compound	space group	case	theory	remark	result
gaseous SiI3	-	name: triiodosilyl radical	PBE0-D3(BJ)//ωB97X-D3(BJ)	not checked against measurements	ionisation energy (vertical) 8.02 eV; vertical electron affinity EA_v 2.27 eV; adiabatic electron affinity (AEA) 3.12 eV; negative-ion vertical detachment energy 3.56 eV
N_Ti in TiSi₂(131) (C54 phase, Si/Ti termination, site depth 2.8 Å)	-	lattice parameters a < b < c, N moves off the lattice site on relaxation	BEEF-vdW on rescaled rev-vdW-DF2 geometries	the same calculation in rev-vdW-DF2 missed its lab check on pure metals	formation energy of substitutional N at the Ti site relative to NH₃(g) − 3/2 H₂(g) and Ti(s) 4.17 eV; E_seg (vs. equivalent site 4.6 Å deep, negative when this site is preferred) -0.29 eV
triclinic ordered Hf₀.₅Zr₀.₅O₂	P1̄	Cr substitutional on Zr (Cr_{Zr}), ordered compound, μ_i set to the pure elements	rev-vdW-DF2 with HSE06 band edges	not checked against measurements	midgap formation energy 5.58 eV; energetically most favorable charge state, Fermi level halfway between VBM and CBM -1 e
amorphous SiO2 with 4.1 OH per nm²	-	band of the rock of CH3 bonded to N (mixed with the rock of CH3 bonded to C; the lower in wavenumber of 2 such; 4 modes per cell) at the reacting site before the step O-H* + O-Hf(NEtMe)3* → (O)2Hf(NEtMe)2* + HNEtMe (earlier: Hf(NEtMe)4 binds at O-H and loses NEtMe as HNEtMe), 1.5 nm² cell	r²SCAN+rVV10	such values missed their lab check in r2SCAN+rVV10; one small patch, and a learned potential made the glass	harmonic wavenumber of the lowest mode in the band 1098 cm⁻¹; harmonic vibrational frequency of the band's highest mode 1133 cm⁻¹
Sc2RuSi2	C2/m	r2SCAN structure, axes b < c < a	r²SCAN + spin-orbit coupling + Boltzmann transport with a constant mean free path	the same calculation in r2SCAN missed its lab check; a component's sign depends on the scattering that is assumed; so anisotropic that a polycrystal's value can lie far from the mean	295 K ordinary Hall coeff. (low field, avg. over directions, − for electrons, + for holes) 1.87 ×10⁻¹⁰ m³/C
gas-phase dissociative electron attachment e⁻ + YMeCl2 → YMeCl + Cl⁻	-	-	B2GP-PLYP-D3(BJ)//ωB97X-D3(BJ)	not checked against measurements	reaction threshold energy from thermochemistry at 0 K 1.78 eV
alpha-quartz GeO2	P3121	interstitial Mo	DD-RSH-CAM	-	Mo–O nearest-neighbour bond length for charge -2 1.96 Å
tetragonal (P42/nmc) ZrO2 with S on 3.12% of the anion sites	-	Zr₃₂O₆₂S₂ periodic cell, no epitaxial constraint, relaxed lattice	HSE06 hybrid DFT	not checked against measurements; the tetragonal cell is distorted, and is tetragonal only on average	minimum pseudocubic lattice parameter 5.129 Å; second-longest pseudocubic lattice parameter 5.140 Å; longest cell edge in the pseudocubic setting 5.292 Å
complex of one O₂ molecule with a free-standing hexagonal BN monolayer whose pore (one missing six-atom ring) is lined by 6 H atoms, one per rim atom	-	-	r²SCAN+rVV10	r2SCAN+rVV10 missed its lab check on the few such cases measured; bonds of the sheet break open; the molecule pulls one of the sheet's atoms from its place; one such state, which may not be the lowest	energy relative to the free gas (dissociated and chemisorbed) -6.78 eV
anatase titanium dioxide	-	Cu substitutional on Ti (Cu_{Ti}), charge 0, spin 3/2, about C2v symmetry, nucleus: O with 2 Ti at 1.92 Å and 1 Cu at 1.97 Å, 1.97 Å from the atom with the most spin	HSE06 hybrid DFT	a lower, rearranged state exists; the sign means little, as η is near 1	¹⁷O quadrupole coupling constant -3.95 MHz; asymmetry parameter of the electric-field-gradient (EFG) tensor 0.97
amorphous SiO₂ with an amorphous Hf₀.₅Zr₀.₅O₂ overlayer	-	Zr atom (bonded to 8 O at 2.05 to 2.48 Å; 2.1 Å into the amorphous Hf0.5Zr0.5O2 from the interface) in a stack	PBEsol ΔSCF on HSE06 geometries	atoms' shifts narrowly missed their lab check; one small model of the interface	zirconium 3d binding energy minus its average over the interior of the amorphous Hf₀.₅Zr₀.₅O₂ layer 0.35 eV; initial-state Zr 3d CLS (vs. a-Hf₀.₅Zr₀.₅O₂ interior average) 0.37 eV; final-state part of the Zr 3d CLS (vs. a-Hf₀.₅Zr₀.₅O₂ interior mean) -0.02 eV
hexafluoroacetylacetone (enol) adsorbed on bare InP(110)	-	adsorbed without dissociation, 0.68/nm²	ωB97M-V//r²SCAN+rVV10	the same calculation in r2SCAN+rVV10 missed its lab check	binding energy to the surface (negative if bound) -1.39 eV